Computed values

r2SCAN+rVV10 predicts that K2Mg2SbBi (P4mm, tetragonal) has a calculated minimum vertical band gap of 1.332 eV.